Computed values

- freestanding (001)-oriented antipolar Pbca Hf0.5Zr0.5O2 thin film with a thickness of 6 cation layers, indexed on a 10.0 × 5.2 × 5.1 Å cell, Hf and Zr in alternate planes, bare, doped with 1 Si for Hf per 53 Å² cell, dopants in the second cation layer: LDA on r2SCAN+rVV10 geometries (remark: the same calculation in r2SCAN+rVV10 missed its lab check) segregation energy from the film's middle (negative if favorable) -1.040 eV per Si
- a free-standing (111) film of 6 cation layers cut from polar orthorhombic (Pca21) ZrO2, polar axis c, with 1 × (OH⁻ added on the positive face and H⁺ added on the negative face), doped with 1 Si for Zr per 46 Å² cell, dopants in the outermost cation layer at the polarization's negative face: PBEsol on r2SCAN+rVV10 geometries (remark: the same calculation in r2SCAN+rVV10 missed its lab check; includes a lasting rearrangement of the host) segregation energy from the film's middle (negative if favorable) -1.411 eV per Si